Simulation summary

[DFT-PBEsol] Mo2Ir3Co3 (Pm): density of states within about 0.4 eV of the Fermi level = 0.829 states/eV per atom, spin polarisation near the Fermi level = 3.37 %, largest spin moment on one atom = 0.623 μB
[r2SCAN+rVV10] Sr₂SnS₃ (No. 15), (001) face, 7.9 Å film: ionization energy = 3.9 eV